IrAl (space group Pm-3m), W on Al's site by r²SCAN (remark: not checked against measurements; the ideal crystal is unstable in this method; may not be converged with the cell's size) => solution energy of W relative to bulk W and bulk Al 4.40 eV
a free-standing (110) film of 6 cation layers cut from tetragonal (P42/nmc) ZrO2, indexed on a 3.6 × 3.6 × 5.2 Å cell, with 1 HCl taken up on each face per 26 Å² cell by r2SCAN+rVV10 (remark: not checked against measurements; it may have no barrier to the lower form; sensitive to the arrangement of H; only metastable) => average cation–OH bond length for OH coordinated to 2 cations on the higher-vacuum-level face 2.09 Å, average Bader charge of OH bonded to 2 cations on the surface with the higher vacuum level -0.65 e